First-principles data

Q: What does r2SCAN+rVV10 give for a single adsorbed tantalum atom on (0001)-oriented ruthenium strained 3% in biaxial tension?
A: The distance to the closest Ru atom at the transition state for the easiest surface hop is 2.31 angstrom, the perpendicular height at the transition state for the most favourable hop, referenced to the clean surface's highest atom is 1.68 angstrom, the atoms-in-molecules (AIM) charge at the saddle point of the minimum-barrier hop is 0.84 e and the absolute Hirshfeld spin moment of the adatom at the saddle point of the easiest hop is 0.00 μB.